DFT results

Formula  System  Functional  Remark  log_10 k(100 °C) for barrier crossing by the adsorbed reactant (k in s⁻¹)  log_10 k(200 °C) for barrier crossing by the adsorbed reactant (k in s⁻¹)  log_10 k(300 °C) for barrier crossing by the adsorbed reactant (k in s⁻¹)  log_10 k(400 °C) for barrier crossing by the adsorbed reactant (k in s⁻¹)
(101)-oriented alpha-cristobalite SiO2 with a silanol number of 4.9 OH/nm2 (all single silanols)  reaction O-H* + GeCl4 + H2O → O-GeCl3* + HCl + H2O (first ligand exchange), computational cell spanning 1.63 nm^2  transition-state theory on r2SCAN+rVV10  this method missed its lab check on barriers; a higher saddle may lie on the way; a lower path may exist; the products lie above the transition state  4.3  5.7  6.7  7.4